Computed values

* slab of Ge(111) whose top-layer atoms are each capped with one H, etch step (*Ge)SiCl3 + HF(g) → *GeH + SiCl3F(g) (HF breaking the last Si-Ge back bond), simulation cell of 1.25 nm²: HSE06-D3(BJ)//r2SCAN+rVV10 (remark: its k-points omit Γ, so the gap may be too wide) E_LUMO of the reacted slab (E_vac = 0, any gas product removed) -3.05 eV
* Si(001) 2x1 (rest of the surface covered with H), reaction Ga(CH3)2* + H* → GaCH3* + CH4(g) (elimination from an adsorbed fragment; the group's CH3 leaves with the other site's H, and its Ga atom bonds to that site) at the two atoms of one dimer (Si-Ga(CH3)2 and Si-H), in-plane supercell area of 2.36 nm²: r2SCAN+rVV10 (remark: its k-points omit Γ, so the gap may be too wide) post-reaction slab LUMO (vs. vacuum, any volatile product removed) -3.38 eV